DFT results

r2SCAN ΔSCF gives an In atom (neighbours O at 2.10, 2.14, 2.19 and 2.25 Å; H at 1.83 Å; nearest metal Ga at 3.17 Å; 1.83 Å from the defect) at an O vacancy holding one H (charge +1; as H on metal; the missing O was bonded to 2 In and 1 Ga; nearest metals In at 2.1 Å, In at 2.1 Å, Ga at 2.8 Å, Zn at 3.7 Å and Ga at 3.9 Å) in amorphous InGaZnO_x (In/Ga/Zn molar ratio 2/1/1) (remark: not checked against measurements; a learned potential made the glass; includes a lasting rearrangement of the glass; without the cell's charged background, about 0.2 eV higher per unit of positive charge) an In 3d core-level binding energy shift relative to the In average in the defect-free film of 0.32 eV.

r2SCAN ΔSCF gives an In atom (with a share of the trapped electrons; neighbours O at 2.18, 2.23, 2.23, 2.24 and 2.41 Å; nearest metal Zn at 2.85 Å; 4.45 Å from the defect) at interstitial H (charge -1; as a hydroxyl; nearest metals Zn at 2.6 Å, In at 2.6 Å, In at 2.7 Å, Ga at 2.8 Å and Ga at 3.1 Å) in amorphous InGaZnO_x (In/Ga/Zn molar ratio 4/2/3) (remark: not checked against measurements; a learned potential made the glass; it may ionize in a larger cell; metals trap two of the electrons, and in HSE06 such forms are almost never as stable as charge +1; without the cell's charged background, about 0.2 eV higher per unit of positive charge) an In 3d core-level binding energy shift relative to the In average in the defect-free film of -0.76 eV.